DFT results

Pt5CuP (space group P4/mmm), biaxial ε∥ = -1.5%, (001) plane / hybrid DFT (HSE06) / computed band-gap energy: 0.0 eV
BaCaMg4As4 (space group Cmmm) / SevenNet-0 (machine-learned potential) / formation energy from the elements: -0.9 eV/atom